Calculated properties

Within r²SCAN, amorphous Fe70B25Mo5 (remark: a learned potential made the glass) is found to have a density of 7.422 g/cm³, a mean coordination of 12.0, a mean bond length of 2.459 Å and a formation energy of 0.0153 eV/atom.
Within r2SCAN+rVV10, amorphous IGTO (In:Sn:Ga = 50:43:7) (remark: a learned potential made the glass) is found to have a density of 6.694 g/cm³, a Young's modulus of 123 GPa, a mean coordination of the cations of 5.75, a mean bond length of 2.108 Å and a formation energy of -1.80 eV/atom.